- BiCY$_3$(1 3 1) in Cmcm, #63: r2SCAN γ$_{surf}$ 0.83 J m⁻²
- AlEr$_2$Fe$_3$(01$\bar{1}$5) in R$\bar{3}$m, #166: r2SCAN γ$_{surf}$ 1.60 J m⁻²
- Sr3Ge2O7 in P21/c, (20-1) surface: r²SCAN+rVV10 γ$_{surf}$ 0.95 J m⁻²
- Li$_2$Se$_3$Sn(1 0 0) in Cc, #9: r²SCAN+rVV10 (remark: may be polar) γ$_{surf}$ 0.48 J m⁻²
- N$_2$OTi$_6$(1 0 1) in P4$_2$/mnm, #136: r2SCAN γ$_{surf}$ 2.53 J m⁻²
- BaLa$_2$O$_5$Pd(1 1 1) in P4/mbm, #127: r2SCAN (remark: may be polar) γ$_{surf}$ 1.31 J m⁻²
- Cd$_2$Hg$_2$Te$_5$Zn(1 0 $\bar{1}$) in C2, #5: r²SCAN+rVV10 γ$_{surf}$ 0.37 J m⁻²
- kesterite Ag$_2$S$_4$SiZn(1 1 2): r2SCAN γ$_{surf}$ 0.55 J m⁻²
- CsHoO$_8$P$_2$Rb$_2$(0001) in P$\bar{3}$m1, #164: r2SCAN (remark: may be polar) γ$_{surf}$ 0.77 J m⁻²
- Cu2CdSnTeS3 in Cm, (100) surface: r2SCAN (remark: may be polar) γ$_{surf}$ 0.40 J m⁻²
- BrFMn(1 1 0) in Pmmn, #59: r2SCAN (remark: perhaps lowered by a distortion) γ$_{surf}$ 0.13 J m⁻²
- Ge(1 0 2) in P4$_3$2$_1$2, #96: r2SCAN (remark: may be polar) γ$_{surf}$ 0.90 J m⁻² [experimental value: Ge (Fd-3m): surface energy 1.06 J/m² ({111} implied)]
- S$_2$Tl$_3$(1 0 $\bar{2}$) in Pm, #6: r²SCAN+rVV10 γ$_{surf}$ 0.33 J m⁻²
- Ge$_2$Sc(1 5 0) in Cmcm, #63: LDA γ$_{surf}$ 1.35 J m⁻²
- B$_2$CrV(0 1 3) in Amm2, #38, without spin polarization: r2SCAN γ$_{surf}$ 3.59 J m⁻²
- Sb$_2$VZr$_5$(1 0 0) in I4/mcm, #140: r2SCAN γ$_{surf}$ 1.26 J m⁻²
- AuF$_4$Na(0 0 1) in I4/mcm, #140: r2SCAN γ$_{surf}$ 0.39 J m⁻²
- Ag$_8$NdZn$_4$(2 1 0) in I4/mmm, #139: r2SCAN γ$_{surf}$ 1.10 J m⁻²
- B$_2$Er$_2$Li$_2$O$_{10}$Se(0 1 0) in P2$_1$/c, #14: r2SCAN γ$_{surf}$ 0.99 J m⁻²
- ordered In$_{0.75}$Al$_{0.25}$Sb(1 1 0) in P$\bar{4}$3m, #215: r2SCAN γ$_{surf}$ 0.49 J m⁻²
- Fe$_5$Ir$_3$(2 0 1) in Cmmm, #65: r²SCAN+rVV10 γ$_{surf}$ 3.04 J m⁻²
- Hf$_2$Si(1 0 1) in I4/mcm, #140: r2SCAN γ$_{surf}$ 2.32 J m⁻²
- MnCoGe in P63mc, (10-13) surface: r2SCAN γ$_{surf}$ 1.36 J m⁻²
- rhombohedral CdO$_3$Sn(0001): r2SCAN γ$_{surf}$ 0.70 J m⁻²
- BHfRh$_3$(1 0 0) in Pm$\bar{3}$m, #221: r2SCAN γ$_{surf}$ 2.24 J m⁻²
- ordered InTe$_{0.5}$Se$_{0.5}$(0001) in R3m, #160: r2SCAN γ$_{surf}$ 0.03 J m⁻²
- ordered Mg$_{0.25}$Cd$_{0.75}$Te(1 1 0) in P$\bar{4}$3m, #215: r²SCAN+rVV10 γ$_{surf}$ 0.40 J m⁻²
- Bi$_2$O$_2$Te(1 0 3) in I4/mmm, #139: r²SCAN+rVV10 γ$_{surf}$ 0.62 J m⁻²
- OZr$_3$(11$\bar{2}$0) in P6$_3$22, #182: r2SCAN γ$_{surf}$ 1.87 J m⁻²
- Sc3Mo4 in R-3m, (02-21) surface: r2SCAN γ$_{surf}$ 1.82 J m⁻²
- Cu$_2$PbS$_4$Si(01$\bar{1}$1) in P3$_2$21, #154: r2SCAN γ$_{surf}$ 0.36 J m⁻²
- B$_4$CY$_2$(1 1 2) in Immm, #71: r2SCAN γ$_{surf}$ 1.51 J m⁻²